DFT results

orthorhombic zinc monoantimonide
functional: HSE06
calculated band-gap energy: 0.59 eV
expt.: band gap = 0.5 eV (orthorhombic, indirect)

K2PdCl5 (P4/mmm)
functional: HSEsol
formation enthalpy: -1.38 eV/atom